Relaxed structures from a DFT study of Al on Si's site next to interstitial H in ZrSiO4 (I41/amd)

They can include metastable forms and reference structures, such as a clean host or a free molecule. Learned potentials proposed many of the starting structures, and made any amorphous part.

A periodic cell (AlHO120Si29Zr30, charge -2), relaxed in DD-r2SCAN (25.7% exact exchange):
181
Lattice="-9.8774 3.2925 -8.9279 3.2925 9.8774 8.9279 9.8774 -3.2925 -8.9279" pbc="T T T"
O -0.002 1.204 -15.946
O 1.221 3.293 -14.439
O 1.204 0 -13.806
Zr 3.283 -0.002 -13.375
Si -0.01 3.291 -13.392
O -3.185 2.024 -13.101
O 3.288 2.083 -12.955
O -0.021 2.076 -12.333
O -0.021 4.507 -12.336
Al -3.438 3.292 -11.934
Si 3.267 3.297 -11.895
O 2.08 -0.005 -11.486
O 4.505 -0.002 -11.478
O 2.072 6.587 -11.48
O -2.093 3.292 -10.767
O 2.059 3.3 -10.837
O 4.492 3.302 -10.848
O -4.551 3.291 -10.596
Si 3.289 -0.003 -10.416
Zr -6.58 3.293 -10.368
Zr -0.099 3.289 -10.405
Si 3.281 6.579 -10.413
O 6.61 -1.213 -10.02
O 0.007 1.2 -9.987
O 6.61 1.216 -10.021
O -0.006 5.376 -9.991
O 3.281 1.216 -9.369
O -3.273 1.183 -9.316
O -3.277 5.401 -9.32
O 3.28 5.374 -9.344
O 3.286 7.789 -9.347
Si 6.602 0.002 -8.955
Zr -3.304 3.291 -8.932
Zr 3.266 3.289 -8.939
Si 0 6.584 -8.927
O -7.813 3.291 -8.472
O -1.211 3.283 -8.461
O 1.207 3.304 -8.493
O 5.366 3.315 -8.539
O -5.386 3.293 -8.396
O 5.375 -0.001 -7.939
O 7.812 0.002 -7.891
O -1.208 6.593 -7.859
O 1.211 6.583 -7.861
O 5.375 6.574 -7.85
O 1.215 -0.001 -7.848
Si 6.575 3.31 -7.474
Zr 3.301 -0.001 -7.433
Si -6.616 3.289 -7.393
Si 0.008 3.293 -7.421
Zr -3.292 6.58 -7.443
Zr 3.295 6.581 -7.436
O -3.286 2.072 -6.99
O 3.267 2.105 -7.046
O -3.288 4.516 -6.991
O 3.301 4.515 -7.012
O 3.295 8.66 -7.017
O 6.584 2.084 -6.45
O 6.586 -2.086 -6.449
O 0.025 2.083 -6.351
O -0.002 4.509 -6.36
O 6.574 4.506 -6.393
O -0.008 8.66 -6.395
O -6.628 4.505 -6.334
Zr 6.599 -0.001 -5.967
Si 3.282 3.292 -5.958
Si 3.293 9.871 -5.952
Zr 0.106 0.001 -5.917
Si -3.294 3.294 -5.947
Zr -6.59 6.588 -5.937
Zr -0.002 6.594 -5.944
Zr 6.594 6.572 -5.937
O 4.492 -0.002 -5.731
O 8.705 -0.001 -5.579
O 2.171 -0.001 -5.488
O -4.509 6.594 -5.523
O -2.083 6.592 -5.528
O 2.083 6.586 -5.525
O 4.503 6.586 -5.523
O -4.509 3.295 -4.883
O -2.083 3.295 -4.877
O 2.071 3.328 -4.895
O 4.491 3.255 -4.893
O 8.679 3.321 -4.898
O 2.085 9.848 -4.893
O -2.097 9.911 -4.893
Zr 6.588 3.237 -4.501
Zr 0.008 3.295 -4.456
Si -3.294 6.596 -4.465
Si 3.293 6.579 -4.458
Zr 0.001 9.931 -4.497
Si 3.506 0 -4.387
O 6.696 1.268 -4.174
O 0.023 1.213 -4.023
O -0.003 5.378 -4.039
O 6.578 5.369 -4.048
O -6.6 7.796 -4.042
O -0.002 7.8 -4.046
O 6.589 7.792 -4.03
H 4.85 0.003 -3.713
O -3.289 1.209 -3.41
O 3.115 1.251 -3.365
O -3.297 5.379 -3.408
O 3.295 5.37 -3.395
O 9.89 5.372 -3.399
O -3.289 7.803 -3.398
O 3.294 7.792 -3.392
Si 0.017 -0.001 -2.963
Zr -3.29 3.293 -2.984
Zr 3.284 3.256 -2.97
Zr 9.864 3.284 -2.979
Si 0 6.596 -2.981
Si 6.583 6.57 -2.979
Zr -3.302 9.916 -2.967
Zr 3.279 9.88 -2.973
O 5.371 3.245 -2.553
O -1.21 3.293 -2.554
O -1.212 9.926 -2.551
O 1.204 3.322 -2.547
O 7.799 3.305 -2.55
O -5.388 9.849 -2.548
O 1.217 9.866 -2.545
O 1.179 -0.003 -1.853
O -1.211 6.587 -1.918
O 1.21 6.587 -1.912
O 5.372 6.577 -1.913
O 7.796 6.576 -1.92
Si -0.003 3.3 -1.484
Si 6.584 3.287 -1.492
Zr -3.3 6.598 -1.505
Zr 3.293 6.579 -1.489
Zr 9.878 6.579 -1.507
Si 0.001 9.883 -1.489
O 3.294 4.507 -1.053
O 9.88 4.499 -1.069
O -3.285 8.673 -1.062
O 3.305 8.66 -1.057
O 3.275 2.085 -1.029
O -3.306 11.089 -1.029
O -0.001 2.088 -0.421
O -0.002 4.512 -0.422
O 6.568 4.51 -0.436
O -0.008 8.657 -0.437
O 6.574 8.654 -0.442
Si 3.29 3.302 0.016
Zr -0.003 6.593 -0.006
Zr 6.581 6.583 -0.005
Si -3.286 9.872 0.018
Si 3.297 9.872 0.011
O -2.084 6.611 0.398
O 2.08 6.594 0.425
O 4.497 6.573 0.421
O 8.663 6.563 0.392
O 11.086 6.558 0.396
O 2.079 3.305 1.081
O 4.498 3.297 1.083
O -2.078 9.873 1.084
O 2.095 9.867 1.076
Zr 0 3.294 1.494
Si 3.291 6.589 1.491
Si 9.873 6.566 1.456
Zr 0.028 9.885 1.494
O 0.004 5.383 1.904
O 6.594 5.362 1.909
O 0.012 7.799 1.901
O 6.559 7.769 1.881
O 3.28 5.376 2.553
O 3.31 7.796 2.56
O -3.333 11.953 2.595
Si 0.01 6.593 2.97
Si 6.572 6.581 2.969
O -1.191 9.868 3.402
O 1.249 9.87 3.407
O 5.359 6.547 4.029
O 1.219 6.585 4.037
Zr 3.296 6.585 4.468
Si 0.03 9.872 4.456
O 3.316 8.664 4.901
O 6.409 8.626 5.562
O 2.072 9.876 7.002
Zr 3.289 9.876 8.924

A periodic cell (AlHO120Si29Zr30), relaxed in r2SCAN:
181
Lattice="-9.9343 3.3114 -8.9818 3.3114 9.9343 8.9818 9.9343 -3.3114 -8.9818" pbc="T T T"
O -0.033 1.265 -16.194
Al -0.015 0.126 -14.922
O 1.217 3.292 -14.549
O 1.26 0.073 -13.776
Si -0.001 3.316 -13.475
Zr 3.274 0.01 -13.432
O -3.323 2.099 -13.041
O 3.33 2.102 -13.042
O -0.017 2.112 -12.385
O 0.005 4.539 -12.407
Zr -0.006 0.002 -11.973
Si -3.313 3.315 -11.972
Si 3.313 3.318 -11.974
O 2.089 6.633 -11.551
O 2.097 -0.013 -11.497
O 4.536 -0.013 -11.539
O -4.531 3.317 -10.898
O -2.097 3.316 -10.896
O 2.095 3.302 -10.901
O 4.529 3.316 -10.897
Si 3.327 -0.017 -10.457
Zr -6.615 3.314 -10.486
Zr -0.002 3.308 -10.483
Si 3.304 6.638 -10.475
O 6.643 -1.226 -10.05
O 6.611 1.216 -10.06
O 0.001 5.403 -10.054
O 0 1.224 -10.044
O -3.334 1.223 -9.386
O 3.333 1.206 -9.391
O -3.315 5.406 -9.405
O 3.296 5.395 -9.416
O 3.298 7.843 -9.39
Si 6.622 -0.001 -8.985
Zr -3.306 3.314 -8.977
Zr 3.312 3.279 -8.994
Si -0.01 6.623 -8.986
O -7.832 3.346 -8.581
O -1.217 3.319 -8.558
O 1.224 3.311 -8.559
O 5.401 3.308 -8.554
O -5.397 3.308 -8.549
O 1.22 -0.004 -7.908
O 5.408 -0.01 -7.906
O 7.842 0.018 -7.918
O -1.221 6.622 -7.907
O 1.215 6.631 -7.915
O 5.384 6.608 -7.915
Zr 3.317 -0.02 -7.476
Si -6.62 3.338 -7.492
Si 0.004 3.315 -7.49
Si 6.622 3.303 -7.484
Zr 3.282 6.514 -7.512
Zr -3.317 6.621 -7.485
O -3.312 2.096 -7.059
O 3.317 2.068 -7.06
O -3.318 4.532 -7.061
O 3.31 4.49 -7.069
H 4.581 8.573 -6.953
O 3.607 8.668 -7.039
O 6.64 -2.094 -6.415
O -0.002 2.096 -6.419
O 6.622 2.088 -6.409
O -6.613 4.539 -6.411
O 0.009 4.536 -6.418
O 6.622 4.524 -6.411
O 0.002 8.708 -6.406
Zr 0 0.001 -5.996
Zr 6.629 -0.009 -5.989
Si -3.323 3.313 -5.987
Si 3.315 3.276 -5.985
Zr -6.628 6.626 -5.989
Zr -0.012 6.633 -5.979
Zr 6.628 6.602 -5.981
O 2.092 -0.007 -5.56
O 4.531 -0.009 -5.562
O 8.716 -0.009 -5.567
O -4.534 6.632 -5.566
O -2.099 6.619 -5.561
O 2.102 6.638 -5.588
O 4.532 6.583 -5.572
O -4.545 3.296 -4.924
O -2.099 3.319 -4.923
O 2.094 3.298 -4.925
O 4.533 3.303 -4.918
O 8.716 3.313 -4.913
O -2.1 9.929 -4.906
O 2.029 9.924 -4.813
Si 3.313 -0.005 -4.49
Zr -0.004 3.321 -4.508
Zr 6.627 3.304 -4.488
Si -3.32 6.624 -4.49
Si 3.314 6.621 -4.499
Zr 0.014 9.936 -4.455
O -0.004 1.229 -4.077
O 6.626 1.22 -4.064
O 0.008 5.413 -4.075
O 6.632 5.398 -4.064
O -6.63 7.849 -4.063
O -0.013 7.839 -4.061
O 6.623 7.832 -4.075
O -3.308 1.22 -3.416
O 3.315 1.218 -3.422
O -3.324 5.404 -3.421
O 3.3 5.4 -3.429
O 9.933 5.407 -3.418
O -3.318 7.839 -3.413
O 3.325 7.831 -3.419
Si -0.003 0.009 -3.011
Zr -3.318 3.312 -3.004
Zr 3.313 3.315 -2.999
Zr 9.934 3.312 -2.996
Si -0.001 6.624 -2.99
Si 6.626 6.621 -2.993
Zr -3.314 9.932 -2.993
O 1.22 3.347 -2.599
O 5.406 3.314 -2.572
O 7.843 3.307 -2.568
O -1.223 3.352 -2.599
O -5.409 9.942 -2.563
O -1.234 9.938 -2.55
O 1.208 9.934 -2.516
O 1.219 0.01 -1.941
O -1.222 6.619 -1.92
O 1.217 6.632 -1.918
O 5.41 6.618 -1.919
O 7.846 6.625 -1.92
Si 6.623 3.311 -1.497
Si -0.001 3.356 -1.536
Zr -3.31 6.621 -1.496
Zr 3.313 6.628 -1.502
Zr 9.933 6.619 -1.496
Si -0.02 9.937 -1.473
O 3.314 2.098 -1.082
O 3.315 4.534 -1.081
O 9.925 4.529 -1.076
O -3.314 8.715 -1.068
O 3.311 8.71 -1.064
O -3.322 11.158 -1.064
O 0 2.117 -0.504
O 0.001 4.55 -0.439
O 6.629 4.529 -0.425
O -0.029 8.719 -0.401
O 6.645 8.702 -0.403
Zr 0.009 0.064 -0.053
Si 3.314 3.317 -0.007
Zr 0.001 6.631 0.009
Zr 6.628 6.615 0.008
Si -3.322 9.935 0.003
Si 3.312 9.933 0
O -2.096 6.619 0.425
O 2.095 6.626 0.424
O 4.534 6.618 0.425
O 8.735 6.625 0.424
O 11.186 6.563 0.45
O 2.095 3.319 1.061
O 4.531 3.315 1.067
O -2.112 9.943 1.088
O 2.091 9.934 1.074
Zr -0.001 3.308 1.462
Si 3.313 6.623 1.496
Si 9.948 6.615 1.505
Zr -0.003 9.939 1.503
O 0.002 5.412 1.921
O 6.628 5.399 1.923
O -0.004 7.849 1.93
O 6.622 7.83 1.929
O -3.446 12.026 2.535
O 3.308 5.406 2.57
O 3.313 7.842 2.568
Si 0 6.625 2.995
Si 6.623 6.613 3.003
O -1.22 9.944 3.421
O 1.218 9.938 3.418
O 1.218 6.628 4.068
O 5.398 6.616 4.069
Zr 3.309 6.626 4.491
Si 0.002 9.938 4.493
O 3.307 8.721 4.908
O 6.621 8.716 5.569
O 2.092 9.946 7.049

A periodic cell (AlHO120Si29Zr30, charge -2), relaxed in r2SCAN:
181
Lattice="-9.9343 3.3114 -8.9818 3.3114 9.9343 8.9818 9.9343 -3.3114 -8.9818" pbc="T T T"
O -0.002 1.212 -16.043
O 1.229 3.311 -14.527
O 1.212 0 -13.889
Zr 3.302 -0.002 -13.455
Si -0.01 3.31 -13.473
O -3.202 2.034 -13.18
O 3.308 2.094 -13.034
O -0.022 2.087 -12.407
O -0.022 4.534 -12.409
Al -3.457 3.311 -12.006
Si 3.286 3.316 -11.967
O 2.091 -0.005 -11.556
O 4.532 -0.002 -11.548
O 2.083 6.625 -11.55
O 2.07 3.319 -10.902
O 4.519 3.321 -10.913
O -2.104 3.31 -10.834
O -4.578 3.311 -10.661
Si 3.308 -0.003 -10.479
Zr -0.1 3.308 -10.467
Si 3.3 6.617 -10.476
Zr -6.618 3.312 -10.426
O 6.648 -1.221 -10.081
O 6.648 1.224 -10.082
O -0.006 5.406 -10.052
O 0.007 1.208 -10.048
O -3.292 1.192 -9.373
O 3.301 1.223 -9.425
O -3.296 5.43 -9.376
O 3.299 5.404 -9.399
O 3.305 7.834 -9.403
Si 6.64 0.002 -9.01
Zr -3.323 3.31 -8.984
Zr 3.284 3.308 -8.993
Si 0 6.622 -8.981
O 5.396 3.334 -8.591
O -7.859 3.31 -8.524
O -1.219 3.302 -8.514
O 1.214 3.323 -8.545
O -5.416 3.312 -8.448
O 5.406 -0.001 -7.986
O 1.223 -0.001 -7.895
O 7.858 0.002 -7.939
O -1.216 6.63 -7.906
O 1.219 6.621 -7.907
O 5.405 6.612 -7.897
Zr 3.319 0 -7.48
Si 0.008 3.311 -7.466
Si 6.613 3.329 -7.519
Zr -3.311 6.618 -7.488
Zr 3.314 6.618 -7.481
Si -6.654 3.308 -7.437
O 3.285 2.116 -7.089
O 3.32 4.541 -7.054
O 3.314 8.709 -7.061
O -3.305 2.084 -7.033
O -3.308 4.543 -7.035
O 6.624 -2.097 -6.487
O 6.623 2.095 -6.489
O 0.024 2.094 -6.389
O -6.666 4.532 -6.372
O -0.002 4.535 -6.398
O 6.612 4.532 -6.431
O -0.008 8.709 -6.433
Zr 0.108 0.001 -5.952
Zr 6.638 -0.001 -6.007
Si -3.313 3.313 -5.983
Si 3.301 3.311 -5.994
Zr -6.627 6.626 -5.972
Zr -0.002 6.632 -5.98
Zr 6.632 6.609 -5.972
Si 3.312 9.927 -5.988
O 4.519 -0.001 -5.767
O 8.754 0 -5.612
O -4.535 6.632 -5.557
O -2.094 6.63 -5.562
O 2.094 6.624 -5.559
O 4.53 6.624 -5.557
O 2.183 -0.001 -5.52
O -4.535 3.313 -4.912
O -2.094 3.314 -4.907
O 2.082 3.346 -4.924
O 4.517 3.272 -4.922
O 8.728 3.341 -4.927
O 2.097 9.904 -4.922
O -2.108 9.969 -4.922
Zr 0.008 3.314 -4.483
Zr 6.626 3.255 -4.529
Si -3.313 6.634 -4.491
Si 3.312 6.617 -4.485
Zr 0.001 9.988 -4.525
Si 3.527 0 -4.413
O 6.734 1.276 -4.199
O -0.004 5.408 -4.064
O 6.616 5.399 -4.072
O -6.638 7.841 -4.067
O -0.003 7.846 -4.07
O 6.627 7.838 -4.054
O 0.024 1.221 -4.048
H 4.879 0.001 -3.736
O -3.308 1.217 -3.43
O 3.134 1.259 -3.384
O -3.316 5.409 -3.428
O 3.314 5.4 -3.415
O 9.947 5.403 -3.419
O -3.307 7.849 -3.418
O 3.313 7.838 -3.412
Si 0.017 -0.001 -2.98
Zr -3.309 3.312 -3.002
Zr 3.303 3.274 -2.988
Zr 9.921 3.303 -2.997
Si 0 6.634 -2.999
Si 6.621 6.608 -2.997
Zr 3.298 9.937 -2.991
Zr -3.321 9.974 -2.985
O -1.218 3.311 -2.57
O 1.211 3.342 -2.563
O 5.401 3.263 -2.569
O 7.845 3.323 -2.566
O -5.418 9.905 -2.564
O 1.225 9.924 -2.561
O -1.22 9.985 -2.568
O 1.187 -0.003 -1.864
O -1.219 6.624 -1.929
O 1.218 6.624 -1.923
O 5.402 6.615 -1.924
O 7.842 6.614 -1.931
Si -0.003 3.319 -1.493
Si 6.622 3.306 -1.501
Zr -3.319 6.637 -1.514
Zr 3.311 6.616 -1.499
Zr 9.934 6.617 -1.516
Si 0.001 9.941 -1.498
O 3.313 4.533 -1.06
O 9.936 4.526 -1.076
O -3.303 8.722 -1.069
O 3.324 8.709 -1.064
O 3.293 2.096 -1.035
O -3.326 11.154 -1.035
O -0.001 2.099 -0.423
O -0.002 4.538 -0.424
O 6.605 4.537 -0.438
O -0.008 8.707 -0.439
O 6.612 8.703 -0.444
Si 3.309 3.321 0.017
Zr -0.003 6.631 -0.006
Zr 6.619 6.62 -0.005
Si -3.305 9.928 0.018
Si 3.316 9.929 0.011
O -2.095 6.649 0.4
O 2.091 6.632 0.427
O 4.524 6.611 0.424
O 8.712 6.601 0.394
O 11.151 6.596 0.398
O 2.09 3.325 1.089
O 4.525 3.316 1.09
O -2.089 9.93 1.092
O 2.105 9.924 1.083
Zr 0 3.313 1.503
Si 3.31 6.627 1.5
Si 9.929 6.604 1.465
Zr 0.029 9.941 1.503
O 0.004 5.413 1.916
O 6.632 5.393 1.92
O 0.012 7.844 1.911
O 6.597 7.815 1.892
O 3.299 5.406 2.569
O 3.328 7.841 2.577
O -3.353 12.02 2.611
Si 0.01 6.631 2.988
Si 6.61 6.619 2.987
O -1.199 9.925 3.422
O 1.257 9.927 3.427
O 1.226 6.623 4.062
O 5.388 6.585 4.054
Zr 3.315 6.623 4.496
Si 0.03 9.929 4.483
O 3.336 8.713 4.93
O 6.445 8.675 5.597
O 2.083 9.933 7.045
Zr 3.307 9.932 8.978

A periodic cell (AlHO120Si29Zr30, charge +1, net moment 1 μB), relaxed in HSEsol:
181
Lattice="-9.8606 3.2869 -8.9047 3.2869 9.8606 8.9047 9.8606 -3.2869 -8.9047" pbc="T T T"
O -0.06 1.269 -16.075
Al -0.167 0.131 -14.85
O 1.216 3.278 -14.451
O 1.218 0.129 -13.713
Si 0.011 3.279 -13.378
Zr 3.376 0.014 -13.313
O -3.305 2.076 -12.936
O 3.284 2.073 -12.937
O 0.06 2.02 -12.351
O 0 4.464 -12.282
Si -3.284 3.285 -11.869
Si 3.284 3.291 -11.873
O 2.079 -0.016 -11.459
O 2.066 6.584 -11.454
O 4.508 -0.01 -11.449
O -4.488 3.295 -10.79
O -2.063 3.259 -10.809
O 2.074 3.274 -10.804
O 4.493 3.283 -10.802
Si 3.28 -0.017 -10.386
Zr -6.563 3.289 -10.4
Zr 0.007 3.291 -10.381
Si 3.272 6.592 -10.379
O 6.606 -1.217 -9.97
O -0.015 1.211 -9.968
O 6.567 1.205 -9.982
O 0.001 5.359 -9.973
O -3.333 1.218 -9.288
O 3.287 1.196 -9.321
O -3.286 5.362 -9.32
O 3.268 5.354 -9.328
O 3.271 7.789 -9.291
Si 6.574 -0.001 -8.905
Zr -3.282 3.29 -8.898
Zr 3.291 3.254 -8.92
Si -0.009 6.575 -8.907
O -7.785 3.334 -8.509
O -5.362 3.269 -8.468
O -1.205 3.297 -8.494
O 1.214 3.285 -8.497
O 5.36 3.28 -8.491
O 1.205 0 -7.833
O 5.363 -0.015 -7.837
O 7.784 0.025 -7.841
O -1.212 6.573 -7.831
O 1.206 6.584 -7.838
O 5.338 6.567 -7.835
Zr 3.288 -0.02 -7.419
Si -6.584 3.321 -7.425
Si 0.005 3.292 -7.425
Si 6.572 3.275 -7.421
Zr 3.256 6.465 -7.442
Zr -3.288 6.576 -7.42
O -3.273 2.081 -7.001
O 3.297 2.051 -7.014
O -3.284 4.501 -7.005
O 3.286 4.457 -7.019
H 4.569 8.535 -6.854
O 3.589 8.604 -6.945
O 6.6 -2.083 -6.35
O 0.001 2.082 -6.358
O 0.015 4.505 -6.357
O 6.574 4.489 -6.351
O 6.57 2.071 -6.346
O -6.546 4.502 -6.33
O -0.004 8.646 -6.341
Zr -0.003 0.004 -5.939
Zr 6.576 -0.008 -5.937
Si 3.298 3.25 -5.939
Si -3.263 3.292 -5.94
Zr 6.574 6.54 -5.933
Zr -6.571 6.592 -5.947
Zr -0.015 6.582 -5.927
O 2.075 -0.007 -5.522
O 4.498 -0.012 -5.526
O 8.653 -0.024 -5.528
O 4.499 6.523 -5.532
O -4.503 6.576 -5.521
O -2.084 6.572 -5.52
O 2.085 6.599 -5.542
O -4.482 3.266 -4.874
O -2.065 3.298 -4.866
O 2.087 3.273 -4.879
O 4.505 3.282 -4.87
O 8.65 3.279 -4.86
O -2.101 9.858 -4.861
O 1.991 9.821 -4.722
Si 3.288 -0.006 -4.456
Zr 0.014 3.3 -4.471
Si 3.29 6.572 -4.462
Zr 6.579 3.276 -4.448
Si -3.294 6.574 -4.449
Zr -0.034 9.86 -4.412
O -0.001 1.224 -4.049
O 6.581 1.207 -4.035
O 0.015 5.375 -4.046
O 6.583 5.365 -4.04
O -6.583 7.784 -4.039
O -0.025 7.786 -4.03
O 6.56 7.789 -4.049
O -3.284 1.214 -3.375
O 3.296 1.209 -3.389
O -3.298 5.359 -3.385
O 3.269 5.374 -3.384
O 9.854 5.364 -3.38
O -3.296 7.781 -3.374
O 3.342 7.803 -3.412
Si -0.002 0.012 -2.988
Zr -3.257 3.287 -2.958
Zr 3.298 3.287 -2.979
Zr 9.857 3.281 -2.971
Si -0.001 6.578 -2.963
Si 6.573 6.577 -2.97
Zr -3.312 9.86 -2.965
Zr 3.213 9.84 -2.902
O -1.198 3.333 -2.581
O 1.226 3.327 -2.587
O 5.37 3.293 -2.558
O 7.787 3.278 -2.553
O -5.38 9.873 -2.545
O -1.247 9.867 -2.533
O 1.172 9.861 -2.475
O 1.212 0.01 -1.921
O -1.21 6.566 -1.894
O 1.216 6.605 -1.901
O 5.365 6.57 -1.899
O 7.786 6.584 -1.902
Si 0.017 3.338 -1.524
Si 6.577 3.285 -1.484
Zr -3.285 6.574 -1.482
Zr 3.29 6.564 -1.479
Zr 9.856 6.566 -1.485
Si -0.057 9.867 -1.444
O 3.3 2.078 -1.083
O 3.295 4.498 -1.078
O 9.849 4.493 -1.076
O 3.271 8.646 -1.055
O -3.297 8.653 -1.06
O -3.309 11.079 -1.061
O 0.011 2.107 -0.498
O 0.015 4.524 -0.431
O 6.581 4.496 -0.415
O 6.576 8.638 -0.41
O -0.055 8.657 -0.38
Zr 0.009 0.069 -0.073
Si 3.296 3.287 -0.01
Zr -0.003 6.588 0.009
Zr 6.575 6.567 0.003
Si -3.305 9.866 0.005
Si 3.276 9.862 0.014
O 11.107 6.504 0.448
O -2.081 6.569 0.414
O 2.076 6.576 0.412
O 4.495 6.572 0.411
O 8.667 6.58 0.409
O 2.085 3.285 1.055
O 4.501 3.288 1.066
O -2.107 9.887 1.095
O 2.063 9.865 1.076
Zr 0 3.303 1.438
Si 3.284 6.579 1.483
Si 9.866 6.564 1.49
Zr -0.011 9.866 1.501
O -0.003 5.375 1.895
O 6.569 5.359 1.897
O -0.007 7.794 1.915
O 6.564 7.773 1.898
O -3.482 11.96 2.549
O 3.283 5.369 2.553
O 3.279 7.788 2.554
Si -0.003 6.575 2.972
Si 6.557 6.567 2.971
O -1.218 9.884 3.392
O 1.205 9.865 3.387
O 1.204 6.564 4.045
O 5.345 6.569 4.04
Zr 3.276 6.579 4.455
Si -0.001 9.865 4.459
O 3.277 8.657 4.858
O 6.573 8.651 5.528
O 2.077 9.876 6.994

A periodic cell (AlHO120Si29Zr30), relaxed in HSEsol:
181
Lattice="-9.8606 3.2869 -8.9047 3.2869 9.8606 8.9047 9.8606 -3.2869 -8.9047" pbc="T T T"
O -0.036 1.252 -16.063
Al -0.015 0.123 -14.795
O 1.208 3.266 -14.432
O 1.249 0.074 -13.651
Si -0.001 3.29 -13.36
Zr 3.248 0.01 -13.317
O -3.298 2.082 -12.937
O 3.305 2.086 -12.937
O -0.017 2.095 -12.272
O 0.006 4.505 -12.295
Zr -0.007 0.002 -11.869
Si -3.288 3.29 -11.869
Si 3.289 3.294 -11.871
O 2.073 6.585 -11.458
O 2.081 -0.013 -11.404
O 4.502 -0.012 -11.447
O -4.497 3.293 -10.797
O -2.081 3.291 -10.796
O 2.079 3.277 -10.801
O 4.496 3.292 -10.797
Si 3.302 -0.016 -10.367
Zr -6.566 3.289 -10.397
Zr -0.002 3.284 -10.393
Si 3.279 6.588 -10.385
O 6.594 -1.217 -9.971
O -0.001 1.216 -9.963
O 6.562 1.207 -9.98
O 0.001 5.363 -9.975
O -3.31 1.215 -9.298
O 3.308 1.198 -9.304
O -3.291 5.365 -9.318
O 3.272 5.355 -9.329
O 3.271 7.786 -9.301
Si 6.573 -0.001 -8.907
Zr -3.282 3.289 -8.9
Zr 3.287 3.257 -8.916
Si -0.01 6.574 -8.908
O -7.774 3.326 -8.517
O -5.357 3.28 -8.481
O -1.209 3.295 -8.491
O 1.216 3.287 -8.492
O 5.36 3.284 -8.488
O 1.211 -0.003 -7.833
O 5.367 -0.01 -7.832
O 7.784 0.018 -7.843
O -1.213 6.572 -7.832
O 1.206 6.582 -7.839
O 5.344 6.557 -7.841
Zr 3.292 -0.019 -7.412
Si -6.573 3.314 -7.429
Si 0.003 3.29 -7.426
Si 6.573 3.278 -7.42
Zr 3.259 6.472 -7.445
Zr -3.292 6.572 -7.42
O -3.287 2.079 -7.005
O 3.292 2.054 -7.006
O -3.294 4.499 -7.007
O 3.286 4.46 -7.015
O 3.6 8.602 -6.984
H 4.575 8.509 -6.878
O 6.591 -2.078 -6.353
O -0.002 2.08 -6.358
O 0.008 4.503 -6.357
O 6.572 2.072 -6.347
O -6.562 4.504 -6.348
O 6.573 4.491 -6.35
O 0.001 8.644 -6.344
Zr 0 0.001 -5.944
Zr 6.58 -0.009 -5.937
Si -3.3 3.288 -5.936
Si 3.291 3.254 -5.934
Zr -6.579 6.577 -5.937
Zr -0.012 6.583 -5.928
Zr 6.578 6.552 -5.931
O 2.076 -0.006 -5.519
O 4.498 -0.008 -5.521
O 8.651 -0.01 -5.527
O 4.499 6.532 -5.531
O -4.501 6.583 -5.525
O -2.083 6.57 -5.52
O 2.087 6.592 -5.546
O -4.515 3.268 -4.877
O -2.085 3.295 -4.874
O 2.077 3.274 -4.876
O 4.5 3.279 -4.868
O 8.65 3.288 -4.865
O -2.084 9.856 -4.857
O 2.014 9.846 -4.765
Si 3.288 -0.005 -4.452
Zr -0.005 3.297 -4.469
Si -3.295 6.575 -4.452
Si 3.289 6.573 -4.459
Zr 6.578 3.279 -4.45
Zr 0.013 9.862 -4.418
O -0.004 1.221 -4.049
O 6.577 1.211 -4.036
O 0.008 5.372 -4.046
O 6.583 5.358 -4.036
O -6.582 7.791 -4.035
O -0.014 7.781 -4.033
O 6.575 7.775 -4.049
O -3.284 1.211 -3.38
O 3.291 1.21 -3.387
O -3.3 5.363 -3.385
O 3.275 5.359 -3.393
O 9.859 5.366 -3.382
O -3.293 7.781 -3.377
O 3.302 7.774 -3.382
Si -0.003 0.01 -2.985
Zr -3.294 3.287 -2.977
Zr 3.288 3.29 -2.974
Zr 9.86 3.287 -2.97
Si -0.001 6.574 -2.964
Si 6.578 6.572 -2.968
Zr -3.29 9.859 -2.967
O -1.215 3.328 -2.583
O 1.212 3.323 -2.584
O 5.366 3.29 -2.556
O 7.785 3.282 -2.553
O -5.369 9.87 -2.547
O -1.226 9.865 -2.535
O 1.199 9.86 -2.5
O 1.211 0.009 -1.919
O -1.213 6.569 -1.897
O 1.208 6.583 -1.895
O 5.37 6.57 -1.896
O 7.789 6.576 -1.898
Si -0.001 3.331 -1.522
Si 6.574 3.286 -1.485
Zr -3.286 6.572 -1.483
Zr 3.289 6.578 -1.488
Zr 9.861 6.569 -1.483
Si -0.021 9.864 -1.461
O 3.291 2.082 -1.08
O 3.29 4.501 -1.079
O 9.851 4.496 -1.074
O 3.286 8.644 -1.061
O -3.289 8.65 -1.066
O -3.299 11.076 -1.061
O 0 2.101 -0.494
O 0.001 4.516 -0.428
O 6.58 4.496 -0.414
O 6.597 8.637 -0.392
O -0.03 8.654 -0.391
Zr 0.011 0.062 -0.052
Si 3.29 3.292 -0.007
Zr 0.001 6.581 0.008
Zr 6.579 6.566 0.007
Si -3.297 9.861 0.002
Si 3.287 9.859 0
O 11.103 6.512 0.438
O -2.08 6.57 0.414
O 2.078 6.576 0.414
O 4.501 6.569 0.415
O 8.669 6.576 0.413
O 2.079 3.292 1.059
O 4.497 3.29 1.065
O -2.095 9.871 1.086
O 2.075 9.86 1.071
Zr -0.002 3.283 1.45
Si 3.289 6.574 1.483
Si 9.874 6.566 1.492
Zr -0.003 9.865 1.49
O 0.002 5.371 1.898
O 6.579 5.358 1.899
O -0.004 7.791 1.907
O 6.573 7.772 1.906
O -3.44 11.935 2.515
O 3.284 5.365 2.555
O 3.288 7.784 2.553
Si 0 6.575 2.969
Si 6.573 6.564 2.977
O -1.212 9.871 3.385
O 1.209 9.864 3.382
O 1.21 6.579 4.04
O 5.357 6.566 4.041
Zr 3.284 6.577 4.452
Si 0.002 9.864 4.454
O 3.282 8.656 4.858
O 6.573 8.65 5.527
O 2.076 9.872 6.995
